Calculated properties

- β-Si3N4(0001) covered with NH2 (6.0 nm⁻²) and NH (6.0 nm⁻²), band of the wag of NH2 bonded to Hf and N (mixed with the N-N stretch of NH2 bonded to Hf and N; one mode per cell) at the reacting site after the step N-HfCl3* + N2H4 → N-HfCl2(NHNH2)* + HCl (earlier: HfCl4 binds at N-H and loses Cl as HCl), lateral cell size 1.5 nm²: r2SCAN+rVV10 (remark: the product may have lower forms) contrib. of named motion to band 48 %
- 4H-SiC(0001) slab with one OH adsorbed on every first-layer Si atom, band of the bend of OH bonded to Si (mixed with the symmetric N-C stretch of CH3 bonded to N; the 3rd highest in wavenumber of 4 such; one mode per cell) at the reacting site after the step O-H* + Hf(NMe2)4 → O-Hf(NMe2)3* + HNMe2, lateral cell size 1.0 nm²: r2SCAN+rVV10 (remark: an idealized termination; the product may have lower forms) contrib. of named motion to band 49 %
- OH-terminated amorphous SiO2 (4.1 OH nm⁻²), band of the twist of CH2 bonded to C and N (mixed with the wag of CH2 bonded to C and N; the higher in wavenumber of 2 such; one mode per cell) at the reacting site before the step (O)2Hf(NEtMe)2* + H2O → (O)2Hf(NEtMe)(OH)* + HNEtMe (earlier: Hf(NEtMe)4 binds at O-H and loses NEtMe as HNEtMe, then the grafted group loses NEtMe as HNEtMe to another O-H), lateral cell size 1.5 nm²: r2SCAN+rVV10 (remark: one small patch, and a learned potential made the glass) contrib. of named motion to band 54 %
- bare Cu(111) surface, band of the bend of CH bonded to two C and Cu (mixed with the C-C stretch of CH bonded to two C and Cu; the 4th highest in wavenumber of 8 such; 2 modes per cell) at the reacting site after the step RuCp2 → Ru(C5H5)* + C5H5*, lateral cell size 0.9 nm²: r2SCAN+rVV10 (remark: the product may have lower forms) contrib. of named motion to band 34 %
- Ru(0001) with 0.25 ML of O in hcp hollows, (2×2), band of the rock of CH3 bonded to C (mixed with the C-C stretch of CH bonded to two C and Pt; the lower in wavenumber of 2 such; one mode per cell) at the reacting site after the step Pt(MeCp)Me3 → Pt(MeCp)Me2* + Me*, lateral cell size 1.0 nm²: r2SCAN+rVV10 (remark: the product may have lower forms) contrib. of named motion to band 50 %
- bare GaN(10-10), band of the rock of CH3 bonded to N (mixed with the antisymmetric N-C stretch of CH3 bonded to N; the 2nd highest in wavenumber of 3 such; 10 modes per cell) at the reacting site after the step Hf(NMe2)4 → Hf(NMe2)3* + NMe2*, 1.0 nm² cell: r2SCAN+rVV10 (remark: the product may have lower forms) contrib. of named motion to band 78 %
- hydroxylated monoclinic HfO2(-111), with 2.3 terminal OH and 2.3 bridging OH per nm², band of the skeletal bend at C bonded to C and three F (mixed with the symmetric C-F stretch of CF bonded to C and two F; skeletal bend at C bonded to C and two O; the highest in wavenumber of 4 such; one mode per cell) at the reacting site after the step OH* + CF3COOH → O2CCF3* + H2O, 1.3 nm² cell: r2SCAN+rVV10 (remark: the product may have lower forms) contrib. of named motion to band 38 %
- NH2/H-terminated AlN(10-10) (one NH2 on each surface Al, one H on each surface N), band of the antisymmetric Al-N stretch of NH bonded to three Al (2 modes per cell) at the reacting site after the step N-H* + N-Hf(NH2)3* → (N)2Hf(NH2)2* + NH3 (earlier: HfCl4 binds at N-H and loses Cl as HCl, then NH3 replaces the grafted group's Cl with NH2, releasing HCl (three times)), lateral cell size 0.9 nm²: r2SCAN+rVV10 (remark: the product may have lower forms; less sure, as it couples to atoms that were held) contrib. of named motion to band 72 %